- monoclinic Zr<sub>3</sub>Hf<sub>5</sub>Si<sub>8</sub> (Pm): PET-MAD-S 1.6 (machine-learned potential) formation enthalpy -0.91 eV/atom